Within learned potential, on a structure that it relaxed and DFT didn't, the (10-17) face of Hf2N3Y2 (space group R-3m, rhombohedral) is found to have an adsorption energy of CO predicted by a machine-learned interatomic potential on its own optimized structure, with no DFT optimization of -2.50 eV. The (1-10) surface of BaSrLaBiO6 (space group P-1) was studied in r2SCAN+rVV10, where its surface formation energy equals 1.09 J/m2. Within DFT (r2SCAN), AlFe8Zr3 (space group R3m, rhombohedral) is found to have a maximum local magnetic moment of 2.50 Bohr magnetons, a saturation magnetisation μ_0M_s of 1.01 T, a magnitude of the spin polarisation P at the Fermi energy of 11 % and a ferromagnetic stabilization energy relative to the lowest competing magnetic order of 27 meV per magnetic atom. The (100) face of Sb2SiTi5 (space group I4/mcm, tetragonal) was studied in RPBE (remark: on (100), next to Ti), where its RPBE energy barrier for H2O dissociation from the molecularly adsorbed state equals 0.14 eV, its ETS for H2O dissociation in RPBE equals -0.568 eV and its RPBE energy of H2O fragments coadsorbed on neighboring sites equals -3.05 eV.